1. Ti2CoAl3 (P4/mmm), on the lattice of Mn2CoAl3: HISS DOS within ~0.2 eV of E_F 0.471 states/eV per atom
2. SnGe5C2 (R3m), +1.5% biaxial strain in the (0001) plane: r2SCAN meta-GGA DOS within ~0.2 eV of E_F 0.061 states/eV per atom, E_strain 4.607 meV/atom, mean biaxial stress (tension positive) 2.548 GPa